Task: estimate the MEAM (force field) result for L11 NiCu (-1.5% axial strain in the [0001] direction).
Answer: volume 11.3 Å³ per atom

Task: estimate the DFT-LDA result for rock-salt GaN (#225) ((001) in-plane biaxial strain of -4.5%).
Answer: lowest optical phonon at the zone centre (negative if imaginary) -248.7 cm⁻¹

Q: What does DFT (PBEsol) give for Sc5In2N7 (#71) (-2.4% axial strain in the [100] direction)?
A: The volume is 11.4 Å³ per atom.

Q: What does r2SCAN meta-GGA give for CsCl-type RuAl (external pressure of 3 GPa) (remark: without LO-TO splitting)?
A: The top optical phonon is 333 cm⁻¹.